First-principles data

alpha-Al2O3 (R-3c), vacancy of O next to a vacancy of O, charge -1, spin 1/2, about Ci symmetry, nucleus: Al with 5 O at 1.88 to 1.98 Å, 2.86 Å from the atom with the most spin, mean of 2 alike | PBEsol on HSE06 geometries (remark: the sign means little, as η is near 1) | quadrupole coupling constant C<sub>Q</sub>(²⁷Al): -3.98 MHz
CoSi (P213), N on Si's site | PBEsol + defect scattering theory (remark: not checked against measurements; only the initial slope, as a whole at.% may add far less) | dρ_0/dc (c → 0): 517 μΩ cm per at.%
a shorted capacitor of wurtzite GaN (0001) between Rh(111) electrodes, 8 cation planes thick, fcc Rh strained to fit the film, abrupt single-domain model, planes counted from the interface that the polarization points away from | r2SCAN+rVV10 (remark: not checked against measurements) | avg. cation Bader charge, cation plane no. 7: 1.61 e | avg. cation Bader charge, cation plane no. 8: 1.36 e
amorphous SiO<sub>2</sub> surface with 4.1 OH groups per nm², band of the O-H stretch of hydrogen-bonded OH bonded to Si (one mode per cell) at the reacting site after the step O-H* + O-SiMe2(NMe2)* → (O)2SiMe2* + HNMe2 (earlier: SiMe2(NMe2)2 binds at O-H and loses NMe2 as HNMe2), cell area 1.5 nm² | rev-vdW-DF2 (remark: not checked against measurements; one small patch, and a learned potential made the glass; the product may have lower forms) | integrated IR absorption intensity per cell, polarised along the surface normal: 4.5 km/mol
amorphous InGaZnO4, O atom (neighbours Ga at 1.88 Å (which has 5 O), Zn at 2.10 Å (5 O), In at 2.14 Å (5 O), In at 2.35 Å (5 O); 2.62 Å from the defect) at an O vacancy (charge 0; the missing O was bonded to 3 In and 1 Zn; nearest metals Zn at 1.6 Å, In at 2.0 Å, In at 2.3 Å, In at 2.5 Å and Zn at 3.0 Å), 1 eV broadening, energy scale calibrated to ZnO's measured peak | r2SCAN with half a core hole (remark: not checked against measurements; a learned potential made the glass) | oxygen K-edge photoabsorption cross section at peak 1 of 4: 0.50 Mb | O K-edge XAS peak cross-section (peak 2 of 4): 1.41 Mb | O K-edge absorption cross section at the 3rd of 4 peaks: 0.59 Mb | O K-edge NEXAFS peak height (absolute cross section, 4th of 4 peaks): 0.54 Mb
S solute at the Σ13 (320)/[001] symmetrical tilt grain boundary of fcc Cu, interstitial site of lowest energy, 1 impurity atom per 0.69 nm² | DFT (r2SCAN) (remark: this method missed its lab check) | dopant or impurity segregation energy, bulk Cu substitutional site as zero (negative if trapped): -0.57 eV
gas-phase H-atom attack on Cu(dmap)2 that leaves Cu(CH<sub>3</sub>N(CH<sub>2</sub>)CH<sub>2</sub>CH(CH<sub>3</sub>)O)(dmap) and releases H<sub>2</sub>, dmap: 1-dimethylamino-2-propoxide | ωB97X-D3(BJ) (remark: spin-contaminated) | singlet TS entropy relative to isolated reactants (T = 298 K, p = 1 bar): -99.8 J/(mol K) | ΔZPVE from the separated reactants to the singlet TS: -2.9 kJ/mol
Si(100) 2×1 with both atoms of every dimer bearing one H, etch step (*Ge)2(*SiH)SiH + H(g) → (*Ge)(*SiH)SiH2 + *Ge• (H• breaking the Si-Ge back bond, from the Si side; Ge in place of two of the site's Si neighbours), 1.18 nm² surface cell | r2SCAN+rVV10 (remark: this method missed its lab check on barriers; no saddle was found; semilocal DFT tends to lower or remove radicals' barriers) | E<sub>TS</sub> − E<sub>IS</sub>: 0.00 eV